Simulation summary

reaction Cu(P(CH3)3)(Cp)* → Cu(P(CH3)3)* + (Cp)* on Al-terminated θ-CuAl2(001) precovered with 6.6 CH3 per nm², in-plane cell area 1.83 nm² by r2SCAN+rVV10//rev-vdW-DF2 (remark: the same calculation in rev-vdW-DF2 missed its lab check on clean surfaces' barriers; the saddle has no imaginary mode on a rigid slab; the surface itself rearranges; the layer rearranges into a higher form than its reference, and a lower one may exist; it binds differently on the clean surface) → change in transition-state energy from the clean surface, with both energies relative to the gas 1.38 eV
anatase TiO2 with 4 Ti replaced by V and 1 Ti vacancy per 16 f.u., lowest-energy configuration found, relaxed to zero stress, space group C2, parent anatase axes with a ≤ b, single domain at 0 K and constant strain by r2SCAN+rVV10 with PBEsol's Born charges and ε∞ (remark: this method missed its lab check; the cell is polar, so this may be a frozen ferroelectric's response) → isotropic average of the static dielectric tensor 76.6, a-axis static dielectric constant 102, εb(0) 102, static permittivity εc 26.0
the aqueous cleavage of the Si-O bond of SiF3-OSi(OH)3 (a cluster model of SiO2) by HF2⁻, 1 further explicit water, etchant at 1 mol/L, associative path by LC-ωPBE-D3(BJ)/SMD//B3LYP-D4 (remark: this method missed its lab check; with so few waters the separated reactants lie too high, so the etchant seems too reactive) → ΔG(separated reactants → adduct IM3) at 25 °C -36.1 kJ mol⁻¹, Gibbs free energy change at 25 °C on going from the separated reactants to transition state 4 (breaking of the Si-O bond) -17.0 kJ mol⁻¹, free energy of the product complex with respect to the isolated reactants at 25 °C -39.0 kJ mol⁻¹
substitutional H at a site 1.8 Å below the Rh(100) surface, H at the vacancy edge, cost of creating the vacancy included by rev-vdW-DF2 (remark: this method missed its lab check on pure metals) → ΔE_sub for H replacing Rh, gas-phase ½ H2 and solid Rh references 1.20 eV, segregation energy relative to the equivalent site 3.7 Å below the surface (negative if this site is favored) -0.68 eV
clean Ru(10-10), ordered monolayer of the amine C12H27N (R-NH2 → RNH2*, R = dodecyl), 4.36 molecules per square nanometre, with 1 in the computational cell by rev-vdW-DF2 (remark: this kind of calculation missed its lab check; such changes were mostly too negative) → work-function modification Δϕ due to the coating -2.87 eV
the reaction HCHO* → CH2* + O* on Mo(110) precovered with 8.9 Cl per nm², 1.12 nm² cell by harmonic transition-state theory on r2SCAN+rVV10//rev-vdW-DF2 (remark: the same calculation in rev-vdW-DF2 missed its lab check on clean surfaces' barriers; the layer rearranges into a higher form than its reference, and a lower one may exist) → 200 °C forward rate constant, log10(k/s⁻¹) 7.2, 300 °C forward rate constant, log10(k/s⁻¹) 8.2, 400 °C forward rate constant, log10(k/s⁻¹) 9.0, 300 °C reverse rate constant per site at unit coverages, log10(k/s⁻¹) -7.0
monoclinic HfO2 (-111) slab, initially bare and then modified by exchanging O for 2 F (0.8 per nm²), recoil ejection of HfF2 from the surface, collective outward surface-normal recoil of 21.24 eV on HfF2 with its co-shared ligands, 5 Hf-O and 3 F-Hf substrate bonds, Hf 1.23 Å below the highest atom, 1.31 nm² cell, 0 K, one trajectory, ejecta = kicked atoms and ligands that came along, less those that separated by r2SCAN molecular dynamics → maximum backward pull on the departing fragment 8.26 eV/Å, rise of the leaving fragment at the point of greatest force pulling it back 0.74 Å
Sc/H co-doped Hf0.5Zr0.5O2 (antipolar o-phase, Pbca, 3.12% Sc on cation sites, 1.56% H on anion sites), 0 GPa, Zr16Hf15ScO63H quasirandom supercell, single configuration by LDA (remark: not checked against measurements) → calculated electronic band gap (counting any defect levels) 3.9 eV
reaction SiH3N(CH3)2* → N(CH3)2* + SiH3* on Ni/Si-terminated NiSi(111) precovered with 1.9 (EtCp) per nm², in-plane cell area 1.54 nm² by harmonic transition-state theory on r2SCAN+rVV10//rev-vdW-DF2 (remark: the same calculation in rev-vdW-DF2 missed its lab check on clean surfaces' barriers; may be too fast, as any rise to the separated fragments isn't counted) → 200 °C forward rate constant, log10(k/s⁻¹) 9.6, 300 °C forward rate constant, log10(k/s⁻¹) 10.1, 400 °C forward rate constant, log10(k/s⁻¹) 10.4
an extra C atom in amorphous Ti35Si22N43, in one cell, at the most stable site, with nearby atoms Ti 2.04, Ti 2.11, Ti 2.11, Ti 2.12, Ti 2.15, Ti 2.18 Å away, without zero-point energy by r²SCAN (remark: not checked against measurements; a site's energy may be too low, if the glass itself settled; a most stable site has a host atom moved to another place, and a lower one may have been missed; a learned potential made the glass) → solution energy per atom at the lowest-energy site, referenced to diamond -0.96 eV
ordered Hf0.5Zr0.5O2 [Pc], carbon-carbon pair (C_O–C_O), polar orthorhombic phase, Hf and Zr in alternate (001) planes, charge +1, spin 1/2, on the O site with 2 Hf and 2 Zr at a mean 2.19 Å and the O site with 2 Hf and 2 Zr at a mean 2.19 Å, about C1 symmetry, nucleus: O with 2 Hf at 2.11 to 2.24 Å and 2 Zr at 2.12 to 2.37 Å, 3.5 Å from the atom with the most spin by HSE06 (remark: this charge is never the stable one) → p contribution to the site's PAW-sphere spin magnetisation 0.015 electrons
adsorbate-free cubic-phase TaN(100) with structural distortion, surface Ta atom (bonded to H and 5 N; 0.7 Å below the adsorbate-free surface's top heavy atom; one of 2 alike) beside intact adsorbed SiH2(NEt2)2, at a coverage of 0.65/nm² by r2SCAN ΔSCF on r2SCAN+rVV10 geometries (remark: its lab check passed, but had no case like this; the thin slab distorts; the surface is metastable, as it has a lower form; the slab is probably too thin, so it may be 0.4 eV off) → Ta 4f7/2 CLS relative to the substrate component -0.30 eV, Ta 4f7/2 XPS shift due to initial-state effects, measured from the substrate's own peak -0.43 eV, final-state term of ΔEB(Ta 4f7/2) relative to the substrate peak 0.13 eV